Cu2SiSe3 [Imm2] / SevenNet-l3i5 (machine-learned potential) / softest optical mode frequency at q = 0 (negative if unstable) 59.48 cm⁻¹
Al₅P₂AsN₂ [I4̄m2, #119], at 1.5 GPa / r²SCAN+D4 / softest optical mode frequency at q = 0 (negative if unstable) 84.25 cm⁻¹ / one-third of the trace of the high-frequency dielectric tensor 7.098 / n_avg (long-wavelength limit, mean over directions) 2.664 / n_e − n_o 0.095